Formula  Method  Transition-state energy relative to the adsorbed reactant [eV]
CHCCHCCHO(a) → CHCCHCCO(a) + H(a) on the Rh(100) facet  RPBE//rev-vdW-DF2  0.60